DFT results

Task: estimate the MACE-MPA-0 (machine-learned potential) result for trigonal Ca4Pb6As6O24BrCl (P-3).
Answer: bulk modulus 58 GPa

Task: estimate the optPBE-vdW result for the (100) surface plane of tetragonal U2Co2Sn (P4/mbm) (t_film = 7.2 Å).
Answer: surface energy 1.7 J/m2

Q: What does r2SCAN meta-GGA give for the (010) surface plane of monoclinic PdNiSn4 (P2_1/c) (t_film = 10.4 Å)?
A: The density of states within about 0.2 eV of the Fermi level is 0.361 states/eV per atom.

Q: What does DFT (PBEsol) give for tetragonal Nb6Zn2Mg3In (I4mm)?
A: The volume is 18 Å³/atom.

Q: What does DFT (PBEsol) give for rhombohedral TiZn6 (R-3m)?
A: The elastic constant C33 is 164.4 GPa, the elastic constant C44 is 24.15 GPa, the Poisson's ratio (Hill average) is 0.307, the longitudinal speed of sound in a polycrystal is 4.658 km/s, the transverse speed of sound in a polycrystal is 2.459 km/s and the elastic Debye temperature is 332.9 K.

Task: estimate the SCAN+rVV10 result for a 2D slab of orthorhombic scandium oxybromide (Pmmn) (3L).
Answer: electron affinity 3.8 eV

Q: What does r2SCAN meta-GGA give for the point defect Co_Nb (q = 0) in rhombohedral Nb2Co3Cu (R-3m) (calculated in a cell of 24 atoms)?
A: The mean outward shift of the defect site's first shell of neighbours is -0.043 Å and the largest shift of a host atom is 0.179 Å.

Q: What does HSE06 hybrid DFT give for the (10-10) surface of PtAg5 (P-62m) (12.8 Å film)?
A: The work function is 4.2 eV.